Computed values

| Compound | System | Method | Remark | Mean initial-state Si 2p BE shift vs. the mean line inside the Si [eV] | Minimum Si 2p binding-energy shift in the initial-state approximation, referenced to the mean line inside the silicon [eV] | Maximum initial-state Si 2p core-level shift relative to the mean line inside the Si [eV] |
|---|---|---|---|---|---|---|
| HfO2/SiO2 on Si(001) (model 2) | model's 2 Si atoms bonded to three Si and one O in the Si in a stack | PBEsol on HSE06 geometries | atoms' shifts narrowly missed their lab check; one small model of the interface; the frozen core made Si's shifts 12% too large in test molecules | 0.78 | 0.73 | 0.83 |